Simulation summary

1. aqueous half-reaction [VO(OH)3] + H2O + H⁺ + e⁻ ⇌ [VO(OH)2(H2O)2]: ωB97M-V/C-PCM//B3LYP-D4 with no outer waters (remark: the same calculation in ωB97M-V/SMD missed its lab check) standard electrode potential relative to the standard hydrogen electrode (SHE) 0.40 V
2. the aqueous half-reaction [Ru(OH)(H2O)5]²⁺ + H⁺ + e⁻ ⇌ [Ru(H2O)6]²⁺: PBE0-D3(BJ)/SMD//B3LYP-D4 with 12 explicit outer waters (remark: the method's mean absolute error on like measurements is 0.19 V; a structure keeps a stray imaginary mode) standard electrode potential relative to the standard hydrogen electrode (SHE) 0.06 V
3. aqueous half-reaction [Ti(OH)4(H2O)2] + e⁻ ⇌ [Ti(OH)4(H2O)]⁻ + H2O: r2SCAN-D4/SMD//B3LYP-D4 with no outer waters and a literature proton hydration energy (remark: the same calculation in ωB97M-V/SMD missed its lab check; the method's mean absolute error on like measurements is 0.26 V) standard electrode potential relative to the standard hydrogen electrode (SHE) -1.62 V
4. [RuF2(H2O)4]⁺/⁰ couple in water: ωB97M-V/C-PCM//B3LYP-D4 with no outer waters and a literature proton hydration energy (remark: the same calculation in ωB97M-V/SMD missed its lab check) standard electrode potential relative to the standard hydrogen electrode (SHE) 0.08 V
5. aqueous half-reaction [MoOF4(H2O)] + e⁻ ⇌ [MoOF4(H2O)]⁻: LC-ωPBE-D3(BJ)/SMD//B3LYP-D4 with no outer waters and a literature proton hydration energy (remark: the same calculation in ωB97M-V/SMD missed its lab check; the method's mean absolute error on like measurements is 0.44 V) standard electrode potential relative to the standard hydrogen electrode (SHE) 1.12 V
6. aqueous half-reaction [CrO3Cl]⁻ + 2 H2O + 3 H⁺ + 3 e⁻ ⇌ [CrCl(OH)3(H2O)2]⁻: ωB97M-V/C-PCM//B3LYP-D4 with no outer waters (remark: the same calculation in ωB97M-V/SMD missed its lab check) standard electrode potential relative to the standard hydrogen electrode (SHE) 1.12 V
7. the aqueous half-reaction [VO2(OH)2]⁻ + H2O + H⁺ + e⁻ ⇌ [VO(OH)3(H2O)]⁻: r2SCAN-D4/SMD//B3LYP-D4 with 12 explicit outer waters (remark: the method's mean absolute error on like measurements is 0.30 V) standard electrode potential relative to the standard hydrogen electrode (SHE) -0.06 V
8. aqueous half-reaction [Cu(CN)(H2O)4]⁺ + e⁻ ⇌ [Cu(CN)(H2O)3] + H2O, ligand, in any protonation state: cyanide: r2SCAN-D4/SMD//B3LYP-D4 with 12 explicit outer waters (remark: the method's mean absolute error on like measurements is 0.30 V) standard electrode potential relative to the standard hydrogen electrode (SHE) 0.36 V
9. aqueous half-reaction [Cu(NCS)(H2O)5]⁺ + e⁻ ⇌ [Cu(NCS)(H2O)3] + 2 H2O, ligand, in any protonation state: thiocyanate: ωB97M-V/SMD//B3LYP-D4 with no outer waters and a literature proton hydration energy (remark: this method missed its lab check; the method's mean absolute error on like measurements is 0.49 V) standard electrode potential relative to the standard hydrogen electrode (SHE) 0.75 V
10. aqueous half-reaction [RuF4(H2O)2]⁻ + e⁻ ⇌ [RuF4(H2O)2]²⁻: r2SCAN-D4/SMD//B3LYP-D4 with 12 explicit outer waters (remark: the method's mean absolute error on like measurements is 0.30 V) standard electrode potential relative to the standard hydrogen electrode (SHE) -1.03 V
11. aqueous one-electron redox couple [WO(OH)2(H2O)3]⁺, H⁺/[W(OH)3(H2O)3]⁺: LC-ωPBE-D3(BJ)/SMD//B3LYP-D4 with no outer waters (remark: the same calculation in ωB97M-V/SMD missed its lab check; the method's mean absolute error on like measurements is 0.44 V) standard electrode potential relative to the standard hydrogen electrode (SHE) -0.54 V
12. the aqueous half-reaction [SbOCl2(OH)3]²⁻ + 2 H⁺ + 2 e⁻ ⇌ [SbCl2(OH)3]²⁻ + H2O: ωB97M-V/SMD//B3LYP-D4 with no outer waters (remark: this method missed its lab check; the method's mean absolute error on like measurements is 0.49 V) standard electrode potential relative to the standard hydrogen electrode (SHE) 0.96 V